Calculated properties

Task: estimate the r²SCAN+rVV10 result for DyPt2Si2 (I4/mmm).
Answer: ΔH_f -1.10 eV per atom

Q: What does r2SCAN give for orthorhombic DyNi₄Si (Cmmm) (remark: 4f moments left out)?
A: The net magnetic moment μ is 0.00 μB/atom.

Q: What does r²SCAN, for the best-conducting or the mean polarisation give for orthorhombic MgPd₂Si (Cmcm) (remark: above a zero of ε1 at 5.04 eV that is too damped to count)?
A: The lowest plasmon energy for the electric field along the most conductive direction or averaged over directions is 17.13 eV.

Q: What does Boltzmann equation in r²SCAN+rVV10 give for zinc-blende CdSe (F4̄3m) (temperature: 150)?
A: The mean κ_lat at T = 150 K obtained by solving the phonon Boltzmann equation with r2SCAN force constants is 18.66 W m⁻¹ K⁻¹, the r2SCAN BTE phonon thermal conductivity κ_ph in the direction of poorest heat conduction at 150 K is 18.66 W m⁻¹ K⁻¹, the ratio of largest to smallest principal lattice thermal conductivity at 150 K from the phonon Boltzmann equation at the r²SCAN level is 1.00 and the average relative linewidth ⟨Γ/ω⟩ at 150 K from the r2SCAN phonon Boltzmann equation is 1.06 %.

Task: estimate the r²SCAN, for the best-conducting or the mean polarisation result for Ni3C (R-3c) (remark: above a zero of ε1 at 1.98 eV that is too damped to count).
Answer: lowest plasmon energy for the electric field along the most conductive direction or averaged over directions 10.66 eV

Task: estimate the r2SCAN result for tetragonal Ba₄Zr₃O₁₀ (I4/mmm).
Answer: a-axis lattice thermal conductivity at room temperature (r2SCAN, phonon BTE) 3.58 W m⁻¹ K⁻¹, lattice thermal cond. κ_latt ∥ b (T = 300 K, r2SCAN, Boltzmann eq.) 3.58 W m⁻¹ K⁻¹, c-axis lattice thermal conductivity at room temperature from the Boltzmann transport equation with r2SCAN 2.09 W m⁻¹ K⁻¹, cutoff MFP giving half of the total lattice thermal conductivity at room temperature by the BTE with the r2SCAN meta-GGA 3.1 nm, isotopically pure average lattice thermal conductivity at room temperature (r2SCAN, BTE) 3.09 W m⁻¹ K⁻¹ and fractional four-phonon contribution to the inverse lifetime of heat-carrying phonons at room temperature from Boltzmann transport theory at the r2SCAN level 19.7 %

Q: What does r2SCAN give for the (311) surface of cubic ZnCo₂O₄ (Fd3̄m) (NSP calculation)?
A: The surface energy σ is 2.26 J/m².

Task: estimate the Boltzmann equation in r²SCAN, with Si's mass set to 72.6 result for orthorhombic Ru₂Si₃ (temperature: 300, mass of: Si, mass: 72.6).
Answer: orientation-averaged phonon thermal conductivity at room temperature from the Boltzmann transport equation using r²SCAN and a modified mass for one element 1.87 W m⁻¹ K⁻¹, largest eigenvalue of κ_lat (r2SCAN, phonon BTE, T = 300 K, one element's mass altered) 2.26 W m⁻¹ K⁻¹, lowest directional κ_L at room temperature (r2SCAN, phonon BTE, mass of one element altered) 1.53 W m⁻¹ K⁻¹, κ_L,max/κ_L,min at room temperature (r²SCAN, BTE, mass of one element modified) 1.48, direction-averaged κ_L at room temperature without isotope scattering (r2SCAN phonon BTE, modified atomic mass for one element) 1.91 W m⁻¹ K⁻¹ and average phonon linewidth-to-frequency ratio at room temperature from the r2SCAN Boltzmann transport equation with the mass of one element modified 2.30 %

Q: What does DD-RSH-CAM with spin-orbit coupling give for orthorhombic SrSnO₃ (Pnma)?
A: The calculated bandgap energy is 4.85 eV.
Experimentally, it has an optical gap of 4.06 eV (perovskite).

Q: What does the Bethe-Salpeter equation for an X-ray absorption spectrum (on r²SCAN's bands) give for monoclinic SmIO₅ (C2/c) (remark: at one of O's 3 sites)?
A: The σ_abs at the first O K-edge XAS peak (BSE) is 1.97 Mb.

Q: What does r²SCAN, from the elastic constants give for BaTa2O6 (Pbam)?
A: The v_L (polycrystal) is 5.40 km s⁻¹, the polycrystalline shear wave velocity v_s is 2.97 km s⁻¹ and the θ_D from the elastic constants C_ij is 397 K.

Q: What does r²SCAN+U give for rutile CrO₂?
A: The mean free path at which the normalized cumulative κ_ph reaches 0.5 at room temperature in r²SCAN+U BTE calculations is 50.7 nm and the relative weight of four-phonon processes in the scattering of heat-conducting phonons at room temperature (r2SCAN+U Boltzmann transport) is 2.6 %.